DFT results

Calculations on Al solute at the Σ9 (114)[11̄0] STGB in bcc W (1.17 solutes per nm² of boundary) with RPBE (remark: the same calculation in r2SCAN missed its lab check) yield a solute segregation energy from its most stable site in bulk W to the most favourable segregation site (negative for exothermic segregation) of -0.61 eV.